First-principles data

Y₂Cu₃Ga₅ (Ibam, No. 72) by DFT-r2SCAN => bulk modulus 101 GPa
ordered CuGe₀.₈₇₅Si₀.₁₂₅ON (Cm, No. 8) by r2SCANh => calculated band gap with spin-orbit coupling 2.18 eV, density 5.12 g/cm³, energy above competing phases 100 meV/atom
orthorhombic perovskite sodium antimonate by DFT-HSE06 => net moment 0.00 μB per atom
Ba₄SiAs₄ (P4̄3n, No. 218) by r2SCAN+rVV10 => surface energy of the lowest termination of (001) 0.569 J/m²
(110) ordered Cd₀.₂₅Zn₀.₇₅Te surface (P4̄3m, No. 215), atoms: as cut by r2SCAN+rVV10 => semilocal ionisation energy 5.12 eV, semilocal electron affinity 3.55 eV
Mg₃Si₂ (P4/mbm, No. 127), N interstitial defect (Nᵢ) by DFT-r2SCAN (remark: sensitive to the k-mesh) => binding energy of one added N atom 0.95 eV
Sc2Ti2O7 (Fd-3m) by r2SCAN+U => net moment 0.00 μB per atom
ordered GeTe₀.₅Se₀.₅ (Pm, No. 6) by r2SCANh => net moment 0.00 μB per atom
cotunnite hafnium oxide (Pnma, No. 62) by G0W0@r2SCAN, before the exciton => calculated band gap by G0W0, before the exciton 5.36 eV
(112) CaNiAl₄ surface (Cmcm, No. 63), spin polarisation off by DFT-r2SCAN => surface energy 1.27 J/m²
Sb2S3 (R-3m) by r2SCAN+D4 => net moment 0.00 μB per atom
UCo₂Si₂ (C2/m, No. 12) by DFT-r2SCAN => net moment 0.00 μB per atom
(132) Rh₄SnSb surface (Cmcm, No. 63) by DFT-r2SCAN => adsorption energy of whole H2O in r2SCAN -0.53 eV
Ca₄PtO₆ (R3̄c, No. 167) by DFT-r2SCAN => shear modulus 56 GPa, Young's modulus 145 GPa
Zn2FeInTi2(PO4)6 (R3) by r2SCAN+U => energy of formation -2.48 eV per atom
Ce3In (Pm-3m) by r2SCAN+rVV10 => density 7.82 g/cm³, energy above competing phases -21 meV/atom, cohesive energy 4.23 eV/atom, states at Fermi level 1.88 per eV per atom